1. PdAuCuSn2 (P3m1): r²SCAN (remark: without LO-TO splitting) highest Γ-point phonon frequency 195 1/cm